First-principles data

compound; symmetry; functional; V/N [Å3/atom]
Al2GaV; I-4m2, tetragonal; r2SCAN+rVV10; 14.2
CuPt5Mn2; Cmmm, orthorhombic; DFT-r2SCAN; 14.5